First-principles data

NbSeSCl₂, isolated sheet / DFT-PBE / IP 5.21 eV
CdPSe₃, isolated sheet, in-plane εxx = εyy = +2% / PET-MAD-S 1.6+D3(BJ) (machine-learned potential) (remark: doubtful) / lowest q = 0 optical phonon frequency ν_opt (minus sign if imaginary) 21.70 cm-1